Lu4P3Bi (Pm-3m, #221) by vdW-DF2 => mean atomic volume 25.2 A^3/atom
Si5CSn4 (R3m, #160) by r²SCAN => mean atomic volume 23.5 A^3/atom
GaTiIr2 (Fm-3m, #225) by TM => mean atomic volume 14.3 A^3/atom
Zr4O4TeS3 (I4mm, #107) by r²SCAN+D3(BJ) => mean atomic volume 16.7 A^3/atom
GePbC (P-3m1, #164) by r²SCAN+rVV10 => mean atomic volume 20.2 A^3/atom
TiZnCu2S4 (I-4, #82) by GGA-PBEsol => mean atomic volume 18.4 A^3/atom
VCuO3 (Im-3, #204) by SevenNet-l3i5 (machine-learned potential) => mean atomic volume 9.9 A^3/atom
InNiMg5 (P4/mmm, #123), -0.75% isotropic strain within the (001) plane by r²SCAN => mean atomic volume 20.2 A^3/atom
Ru5W (P-62m, #189) by GGA-PBEsol => mean atomic volume 13.7 A^3/atom
MgGeZnSe3 (P3m1), at 1.5 GPa by GGA-PBEsol => mean atomic volume 19.7 A^3/atom
CoGdGe3 (Cmmm, #65) by GGA-PBEsol => mean atomic volume 17.7 A^3/atom
ordered Sn1.5Si1.5C4 (R3m, #160), at 3 GPa by PET-MAD-S 1.6 (machine-learned potential) => mean atomic volume 12.0 A^3/atom
K3Li2Nb5O15 (P4/mbm), +3% biaxial strain in the (110) plane by HSE06 => mean atomic volume 13.2 A^3/atom
LiNaAl2Se4 (I-42m) by PET-MAD-S 1.6 (machine-learned potential) => mean atomic volume 24.8 A^3/atom
V2Pt2S6TeSe (P1), spins alternating (001) planes by r²SCAN+D3(BJ) => mean atomic volume 19.7 A^3/atom
Ni2GeS4 (Fd-3m), -1.5% biaxial strain in the (001) plane by vdW-DF3-opt1 => mean atomic volume 16.5 A^3/atom
Li4BaP2 (R-3m, #166) by r²SCAN => mean atomic volume 19.1 A^3/atom
Ni2SiS4 (Fd-3m) by GGA-PBEsol => mean atomic volume 15.4 A^3/atom
GaCdCuS3 (Cm, #8) by r²SCAN+D3(BJ) => mean atomic volume 20.3 A^3/atom
Ag2CuRu2 (I4/mmm) by vdW-DF3-opt1 => mean atomic volume 14.5 A^3/atom
PbMn2F6 (P-31m), spins alternating (0001) planes by optB88-vdW => mean atomic volume 15.6 A^3/atom
TiSTe (P2/m) by r²SCAN+rVV10 => mean atomic volume 23.4 A^3/atom
SnIr2U2 (P4/mbm, #127) by PET-OMat-S (machine-learned potential) => mean atomic volume 20.9 A^3/atom
ScBa2S4 (I4/mmm, #139) by SevenNet-l3i5 (machine-learned potential) => mean atomic volume 28.0 A^3/atom